Computed values

## LaCoNi4 (Cmmm), double counting: fixed, bands: pbesol, kelvin: 600
PBEsol+DMFT at 600 K with a fixed double counting, paramagnetic results
DMFT gap in the paramagnetic phase: 0.0 eV
DMFT mass enhancement: 2.04
Sommerfeld parameter γ per f.u. in dynamical mean-field theory (DMFT): 57.1 mJ/(mol K²)
largest long-time local moment (z component, paramagnetic DMFT): 0.96 Bohr magnetons
largest single-axis instantaneous local moment from dynamical mean-field theory: 1.63 Bohr magnetons

## P₂Pd₁₅ (R3̄, rhombohedral), (202̄5)-oriented surface
DFT-r2SCAN results
workfunction: 5.01 eV